First-principles data

We ran rev-vdW-DF2//r2SCAN+rVV10 on NH2 adsorbed on amorphous Si2N2O with 1.7 NH2, 3.4 OH and 3.4 NH per nm² (coverage 0.85 per nm², intact) (remark: not checked against measurements; one small patch, and a learned potential made the glass; the surface is metastable, as it has a lower form; a bond of the surface opens) and found that its adsorption energy (negative if bound) is -1.47 eV. We ran r2SCAN ΔSCF on a Zn atom (neighbours O at 1.89, 1.95, 2.01 and 2.02 Å; nearest metal In at 2.93 Å) in low-density non-crystalline InGaZnO4 (mass density 5.53 g/cm³) (defect-free, quenched sample 8) (remark: not checked against measurements; a learned potential made the glass) and found that its core-level Zn 2p binding-energy shift (relative to its element's mean in the defect-free film) is -0.38 eV. We ran rev-vdW-DF2 on Zn in place of one W atom 3.1 Å below the W(100) surface (remark: this method missed its lab check on pure metals) and found that its substitution energy (Zn taken from solid Zn, W returned to solid W) is 1.13 eV and its segregation energy (from the like site 4.6 Å deep, negative if this site is favored) is -0.31 eV. We ran r2SCAN (VASP) on As on Si's site at the coherent twin boundary on (111) in Si [Fd-3m] (charge 0, with its carrier, as in a heavily doped crystal, relative to its site in the bulk) (remark: not checked against measurements) and found that its site energy (1.2 Å from the fault's middle, in hexagonal stacking) is -0.017 eV, its site energy (2.0 Å from the fault's middle, in cubic stacking) is -0.026 eV, its site energy (4.3 Å from the fault's middle, in cubic stacking) is 0.017 eV, its site energy (5.1 Å from the fault's middle, in cubic stacking) is 0.005 eV and its site energy (7.5 Å from the fault's middle, in cubic stacking) is 0.003 eV. When the B–vacancy complex in cubic Pt (platinum) [#225] (B next to 5 Pt) is calculated with r2SCAN (remark: run without spin, though r2SCAN would give the crystal moments), the vibrational energy ħω of B in the fixed host (lowest of three modes) is 42 meV, the vibrational energy ħω of B in the fixed host (middle of three modes) is 82 meV and the vibrational energy ħω of B in the fixed host (highest of three modes) is 82 meV. We ran B3LYP-D4/C-PCM on HCl-mediated In–N bond scission in the InN model cluster In(OH)2(H2O)-NHIn(OH)2(H2O) in water (3 further explicit waters, etchant at 1 mol/L, its parts already together, a path on which the metal first binds the new group) (remark: this method missed its lab check; the metal has fewer neighbors than in many solids, so may react far more easily than its film; the metal may hold too few waters; ωB97M-V's barriers on metals are below measured ones; forms with a further bridge, which can be much lower, were left out) and found that its Gibbs energy rise at 25 °C (between the two points that set ωB97M-V's barrier) is 53.7 kJ/mol. We ran r2SCAN ΔSCF on r2SCAN+rVV10 geometries on a C atom (bonded to 2 N, and to O of the surface) of intact adsorbed 1,3-dimethylimidazol-2-ylidene on Ru(0001)-(2×2) with 0.25 ML of O in hcp sites (coverage 0.99 per nm²) (remark: not checked against measurements; a bond of the surface opens) and found that its core-level C 1s binding-energy shift (relative to C bonded to 2 N in gaseous IMe, after adding the adsorbate-free surface's work function) is 2.96 eV, its initial-state part of the C 1s shift (relative to C bonded to 2 N in gaseous IMe, after adding the adsorbate-free surface's work function) is 5.97 eV and its final-state (screening) part of the C 1s shift (relative to C bonded to 2 N in gaseous IMe, after adding the adsorbate-free surface's work function) is -3.01 eV. We ran r2SCAN+rVV10 on one triplet O2 molecule in low-density a-SiO2 (at one cell's bottleneck, centred 3.41 Å from the nearest atom of the undisturbed glass, closest contact O to O 3.04 Å, at the transition state) (remark: the glass is a bond-switching model; the search can miss sites where the gas takes an electron or reacts; the top is approximate, as no saddle converged) and found that its Bader charge of the molecule is 0.00 e, its share of the free molecule's spin that stays on it is 1, its bond length in the molecule is 1.224 Å, its largest displacement of an atom of the glass is 0.03 Å and its strain energy of the glass is 0.00 eV. We ran r2SCAN on F on O's site in HfZrO4 [Pc] (an ordered alloy, in its lowest form at each charge) (remark: not checked against measurements) and found that its relaxation volume (charge 0) is 2.7 Å³. We ran HSE06 on r2SCAN+rVV10 geometries on layered hexagonal GaN alloyed with Y (33.3% of the cation sublattice), flat layers imposed (clamped to the wurtzite phase's (0001) plane at +3% biaxial strain, one quasi-random Ga32Y16N48 cell) (remark: this method missed its lab check) and found that its computed band gap (counting any defect levels) is 2.32 eV. We ran r2SCAN+rVV10 on wurtzite AlN with Nd on 4.17% of the cation sites (stress-free, one quasi-random Al46Nd2N48 cell) and found that its static permittivity perpendicular to c (at fixed strain) is 8.36 and its static permittivity along c (at fixed strain) is 9.88. We ran r2SCAN+rVV10 on adsorbed WCl6 on the NH-terminated TiN(111) surface, with NH groups occupying all of the next N positions (coverage 1.08 per nm², intact) (remark: not checked against measurements; an idealized termination) and found that its adsorption energy (negative if bound) is -2.17 eV.